DFT results

Formula	System	Functional	Remark	Gibbs free energy at 25 °C of the upper point relative to the lower point (points taken from the ωB97M-V barrier) [kJ/mol]
aqueous cleavage of the Sn-O bond of Sn(CH3)(OH)2-OSn(OH)2CH3 (a cluster model of a tin-oxo resist) by water	hydrolyzed in pure water, 3 more waters included explicitly	B3LYP-D4/C-PCM	this method missed its lab check; the metal has fewer neighbors than in many solids, so may react far more easily than its film; the metal may hold too few waters; ωB97M-V's barriers on metals are below measured ones; forms with a further bridge, which can be much lower, were left out	14.3
aqueous-phase hydrolysis by H2O of the Si–N bond of the SiO_xN_y model cluster Si(OSiH3)(NH2)2-NHSiH3	in neat water with 3 additional explicit waters, associative route	B3LYP-D4/C-PCM	this method missed its lab check; ωB97M-V's Si-N barriers are far below those from measured etch rates	73.7
aqueous cleavage of the Ge-S bond of Ge(OH)3-SGeH3 (a cluster model of sulfur-passivated germanium) by F⁻	3 added explicit waters, c(etchant) = 1 mol/L, along the associative path	B3LYP-D4/C-PCM	this method missed its lab check	66.7
aqueous cleavage of the Si-Si bond of Si(OSiH3)(SiH3)(OH)-SiH3 (a cluster model of silicon with oxygen) by water	in neat water with 3 additional explicit waters, associative route	B3LYP-D4/C-PCM	this method missed its lab check	101.1
the aqueous cleavage of the Si-N bond of Si(OH)2-NH in the ring Si(OH)2NH(SiH2NH)3 (a cluster model of silicon nitride) by water	3 further explicit waters, in pure water, associative path	B3LYP-D4/C-PCM	this method missed its lab check; a lower path may exist; ωB97M-V's Si-N barriers are far below those from measured etch rates	93.5
hydrolytic cleavage of the Si-O bond in aqueous Si(CH3)2(OH)-OSi(OH)3 (a cluster representing a low-k OSG dielectric)	in neat water with 3 additional explicit waters, associative route	B3LYP-D4/C-PCM	this method missed its lab check	135.0
rupture of the Si–N bond of Si(NH2)3-NH2 (a molecular model of silicon nitride) by the HF2⁻ anion together with the NH4⁺ cation in water	associative route in 1 M pre-associated etchant with 3 extra explicit solvent waters	B3LYP-D4/C-PCM	this method missed its lab check; ωB97M-V's Si-N barriers are far below those from measured etch rates	26.6
the aqueous cleavage of the Si-N bond of Si(OH)3-NH2 (a cluster model of silicon nitride) by F⁻	1 further explicit water, etchant at 1 mol/L, associative path	B3LYP-D4/C-PCM	this method missed its lab check; with so few waters the separated reactants lie too high, so the etchant seems too reactive; ωB97M-V's Si-N barriers are far below those from measured etch rates	45.5